Mg2GaAsN4 in Pmn21 by r2SCAN -> hydrogenic donor binding energy 48.9 meV, effective Bohr radius of a hydrogenic donor 16.8 Å, static permittivity εs in the screened Coulomb potential of a point charge 8.7
chalcopyrite CuAlS2 by r2SCAN -> hydrogenic donor binding energy 99.7 meV, effective Bohr radius of a hydrogenic donor 9.0 Å, static permittivity εs in the screened Coulomb potential of a point charge 7.9
ZnSe2 in #113 by r2SCAN -> hydrogenic donor binding energy 127.5 meV, effective Bohr radius of a hydrogenic donor 7.9 Å, static permittivity εs in the screened Coulomb potential of a point charge 7.2
LiGe2P3 in #36 by r2SCAN -> hydrogenic donor binding energy 52.9 meV, effective Bohr radius of a hydrogenic donor 11.3 Å, static permittivity εs in the screened Coulomb potential of a point charge 11.9